Calculations on a (010)-oriented film of Ni5Si (around 11 angstroms thick, outermost nickel swapped out for cobalt) with r²SCAN (remark: doubtful) yield a work function of 4.3 eV. With r²SCAN, we obtain for the Hf6NZr2 (111) surface (space group Fm-3m, cubic) (film thickness 5.1 Å) a work function of 4.3 eV.